Computed values

Zr₂Ni₂Li [No. 127] | HSE03 | electronic density of states near the Fermi level (within about 0.4 eV) 0.614 states/eV per atom